Calculated properties

Within rev-vdW-DF2, an ordered monolayer of the phosphonic acid C11H25O3P (R-PO(OH)2 → RPO3H* + ½ H2, R = undecyl) on clean RuAl(110) (surface density 3.99 molecules per nm², 1 in each cell) (remark: r2SCAN+rVV10's magnetism here may be an artefact) is found to have a tail gauche bond count of 0 per cell, an average number of bonds to the surface of 2 per molecule, a length of the bond between the molecule's oxygen atom and the surface aluminum atom of 1.89 angstrom and a length of the bond between the molecule's oxygen atom and the surface ruthenium atom of 2.22 angstrom.
Within LC-ωPBE-D3(BJ)/SMD//B3LYP-D4, low-k OSG Si-O scission by 2 HF (aqueous, cluster model Si(CH3)2(OH)-OSi(OH)3) (associative mechanism, 3 additional explicit waters, preformed etchant complex at 1 mol/L) (remark: this method missed its lab check) is found to have a Gibbs free energy of association of the separated reactants into the reactant complex at 25 °C of 17.9 kJ mol⁻¹, a free energy of the Si–F bond-forming transition state TS1 relative to the isolated reactants at 25 °C of 70.7 kJ mol⁻¹, a Gibbs energy of the addition intermediate at 25 °C measured from the isolated reactants of 48.3 kJ mol⁻¹, a ΔG(TS2, Si–O cleavage + 2 H transfers) vs. separated reactants at 25 °C of 68.5 kJ mol⁻¹ and a product-complex free energy at 25 °C, referenced to the free reactants of 18.4 kJ mol⁻¹.
The reaction HF(g) → HF(surface, split or whole) on GaN(10-10):NH2,H (one NH2 per top Ga, one H per top N) + 6.1 HF nm⁻² (cell area 0.99 nm²) was studied in rev-vdW-DF2//r²SCAN+rVV10 (remark: not checked against measurements), where its cumulative average reaction energy up to this coverage, starting from zero equals -1.30 eV and its ΔE_r averaged over the coverage interval starting at 4.1 nm⁻² and ending at this coverage equals -1.39 eV.
Within r²SCAN on HSE06 geometries, a complex of substitutional calcium on the aluminum site and substitutional carbon on the aluminum site in alpha-aluminum(III) oxide (charge +1, spin 1/2, about C1 symmetry, nucleus: O with 4 Al at 1.87 to 2.04 Å, 2.74 Å from the atom with the most spin) (remark: a lower, rearranged state exists) is found to have an e²qQ/h for ¹⁷O of 1.41 MHz and an atomic spin population (Voronoi partitioning) of 0.038 electrons.